At the v2-sregTM level, Li substituting for In in phi-AgIn2 in I4/mcm (1 in 16) shows a near-Fermi-level density of states (DOS, window half-width ≈ 0.4 eV) of 0.388 states/eV per atom.

According to DFT-r2SCAN, a (11-20) slab of Zr3TaC2N2 in R-3m, #166 (thickness t = 8.0 Å) has a near-Fermi-level density of states (DOS, window half-width ≈ 0.2 eV) of 0.387 states/eV per atom.

At the DFT-HSE06 level, Nb6Mo5Cu in Immm shows a calculated energy band gap of 0.00 eV.

At the MACE-MPA-0 (machine-learned potential) level, TiNi2CuAl2 in Amm2, #38 shows a K0 of 145 GPa.